Simulation summary

| compound | symmetry | case | theory | remark | result |
|---|---|---|---|---|---|
| monoclinic HfO2 | P2_1/c | (In_Hf + Ta_Hf) complex, defect charge +1, electron spin 1/2, point symmetry ~C1 | r²SCAN on HSE06 geometries | - | total spin population on the Hf atoms -0.04 electrons; total spin population on the In atoms 0.00 electrons; total spin population on the O atoms 1.05 electrons; total spin population on the Ta atoms 0.00 electrons |
| zircon-type HfSiO4 | - | (La_Hf + La_Hf) complex, q = 0, S = 1, approximate C1 symmetry | HSE06 | the defect's images may have set the spin's place | total spin population on the Hf atoms -0.03 electrons; total spin population on the La atoms 0.03 electrons; total spin population on the O atoms 2.04 electrons; total spin population on the Si atoms -0.04 electrons |
| ZrHfO4 | Pc | (W_Hf + V_O) complex, polar o-phase, (001) planes stacked Hf/Zr/Hf/Zr, q = +1, spin state S = 1/2, O site with a first shell of 2 Hf + 2 Zr at d_avg = 2.19 Å, local symmetry ~C1 | DD-PBE0 on HSE06 geometries | - | total spin population on the Hf atoms 0.01 electrons; total spin population on the O atoms 0.19 electrons; total spin population on the W atoms 0.82 electrons; total spin population on the Zr atoms -0.01 electrons |
| α-quartz SiO2 | - | (Hf_Si + O_i) complex, q = +2, S = 1, approximate C1 symmetry | PBEsol on HSE06 geometries | - | total spin population on the Hf atoms 0.00 electrons; total spin population on the O atoms 1.97 electrons; total spin population on the Si atoms 0.03 electrons |